DFT results

Compound & Case & Method & Remark & Result \\
\hline
amorphous In-Ga mixed oxide with a molar In-to-Ga ratio of 1:2 & Ga atom (bonded to 5 O; 3.61 Å from the defect) at an O vacancy holding two H (charge 0; as two H on metals; the missing O was bonded to 2 In and 1 Ga; nearest metals Ga at 1.9 Å, Ga at 2.7 Å, In at 2.9 Å, Ga at 3.2 Å and In at 3.3 Å) & HSE06 on r2SCAN geometries & such values missed their lab check; a learned potential made the glass & ⁷¹Ga quadrupole coupling constant (C_Q) 23.7 MHz \\
amorphous Ga-Zn mixed oxide with a molar Ga-to-Zn ratio of 5:1 & Ga atom (bonded to 4 O; 3.91 Å from the defect) at an O vacancy holding one H (charge -1; as H on metal; the missing O was bonded to 3 Ga and 1 Zn; nearest metals Ga at 1.6 Å, Ga at 1.7 Å, Ga at 2.3 Å, Zn at 2.6 Å and Ga at 3.4 Å) & DFT-r2SCAN & such values missed their lab check; a learned potential made the glass; metals trap two of the electrons & ⁷¹Ga quadrupole coupling constant (C_Q) -19.4 MHz; asymmetry η$_{Q}$ of the quadrupole coupling tensor 0.25 \\
a-Ga$_{2}$O$_{3}$ & Ga atom (bonded to 4 O; to 5 O without the defect; 2.38 Å from the defect) at an O vacancy (charge +2; the missing O was bonded to 3 Ga; nearest metals Ga at 1.9 Å, Ga at 2.4 Å, Ga at 2.7 Å, Ga at 3.0 Å and Ga at 3.2 Å) & HSE06 on r2SCAN geometries & such values missed their lab check; a learned potential made the glass & ⁷¹Ga quadrupole coupling constant (C_Q) -14.4 MHz \\
amorphous In-Ga-Zn oxide (In:Ga:Zn = 1:4:1) & Ga atom (neighbours O at 1.87, 1.88 and 1.90 Å; H at 1.59 Å; nearest metal In at 2.97 Å; 1.54 Å from the defect) at an O vacancy holding one H (charge -1; as H on metal; the missing O was bonded to 3 Ga; nearest metals Ga at 1.5 Å, Ga at 2.1 Å, Ga at 2.4 Å, Ga at 3.7 Å and Ga at 3.8 Å) & LAK on r2SCAN geometries & such values missed their lab check; a learned potential made the glass; metals trap two of the electrons, and in HSE06 such forms are almost never as stable as charge +1 & ⁷¹Ga quadrupole coupling constant (C_Q) 26.4 MHz; asymmetry η$_{Q}$ of the quadrupole coupling tensor 0.89 \\
amorphous In-Ga oxide (In:Ga = 1:5) & Ga atom (with a share of the trapped electrons; neighbours O at 1.89, 1.89 and 1.92 Å; nearest metal Ga at 2.45 Å; 2.78 Å from the defect) at interstitial H (charge -1; as a hydroxyl; nearest metals Ga at 2.3 Å, Ga at 2.8 Å, Ga at 2.8 Å, Ga at 2.8 Å and Ga at 3.2 Å) & LAK on r2SCAN geometries & such values missed their lab check; a learned potential made the glass; the structure isn't a minimum in HSE06; metals trap two of the electrons, and in HSE06 such forms are almost never as stable as charge +1 & ⁷¹Ga quadrupole coupling constant (C_Q) -26.2 MHz; asymmetry η$_{Q}$ of the quadrupole coupling tensor 0.27 \\
a-InGaZnO (In:Ga:Zn = 3:2:1) & Ga atom (bonded to 4 O at 1.81 to 1.88 Å), defect-free, melt-quenched sample 3 & DFT-r2SCAN & such values missed their lab check; a learned potential made the glass; the sign means little, as η is near 1 & ⁷¹Ga quadrupole coupling constant (C_Q) -12.2 MHz; asymmetry η$_{Q}$ of the quadrupole coupling tensor 0.97 \\
a-InGaZnO (In:Ga:Zn = 2:3:1) & Ga atom (bonded to 5 O; 3.89 Å from the defect) at an O vacancy with one H 3.0 Å away (charge -1; as H on metal; the missing O was bonded to 2 Ga and 1 Zn; the metals nearest to the vacant site are Zn at 1.8 Å, In at 2.0 Å, In at 2.5 Å, Ga at 3.3 Å and Ga at 3.5 Å) & LAK on r2SCAN geometries & such values missed their lab check; a learned potential made the glass; metals trap two of the electrons, and in HSE06 such forms are almost never as stable as charge +1; includes a lasting rearrangement of the glass & ⁷¹Ga quadrupole coupling constant (C_Q) -11.7 MHz \\
amorphous In-Ga-Zn oxide (In:Ga:Zn = 4:1:1) & Ga atom (with a share of the trapped electrons; neighbours O at 1.85, 1.86 and 1.94 Å; nearest metal In at 2.70 Å; 1.84 Å from the defect) at an O vacancy holding one H (charge -1; as H on metal; the missing O was bonded to 2 In, 1 Ga and 1 Zn; nearest metals In at 1.7 Å, Ga at 1.8 Å, Zn at 2.3 Å, In at 2.5 Å and Zn at 3.8 Å) & HSE06 on r2SCAN geometries & such values missed their lab check; a learned potential made the glass; metals trap two of the electrons, and in HSE06 such forms are almost never as stable as charge +1 & ⁷¹Ga quadrupole coupling constant (C_Q) 18.7 MHz; asymmetry η$_{Q}$ of the quadrupole coupling tensor 0.38 \\